Simulation summary

Q: What does revTPSS give for tetragonal Fe4PdPtB4 in P4/m?
A: The magnetic moment is 0.89 Bohr magnetons per atom.

Q: What does HSEsol give for monoclinic ordered Sn0.5Ge0.5Bi2Se4 in Cm?
A: The calculated band gap is 0.21 eV.

Q: What does HSE give for a (11-20)-oriented surface of rhombohedral BaZnAl2 in R-3m (thickness t = 4.3 Å)?
A: The work function Φ is 3.38 eV.

Q: What does GGA-PBEsol give for tetragonal Ca5RhPd4 in P4/mmm?
A: The density of electronic states g(E) within roughly 0.2 eV on either side of the Fermi level is 0.379 states/eV per atom.

Task: estimate the rVV10 result for substitutional N on the S site (NS) (site 5 of 5) in monoclinic ordered ZrS1.25Se0.25Te0.5 in Pm (1 out of 15).
Answer: density of electronic states g(E) within roughly 0.4 eV on either side of the Fermi level 0.159 states/eV per atom

Q: What does r²SCAN give for rhombohedral ordered Ga0.375Al0.625P0.875As0.125 in R3m?
A: The lattice constant a is 3.885 angstrom and the c-axis lattice parameter is 76.13 angstrom.

Task: estimate the GGA-PBEsol result for monoclinic ordered Ga0.5Al0.5BP2 in Cm.
Answer: incompressibility 116 GPa

Task: estimate the DFT-LDA result for a (100)-oriented surface of tetragonal Ti4Co in I4/m (thickness t = 7.0 Å).
Answer: work function Φ 3.56 eV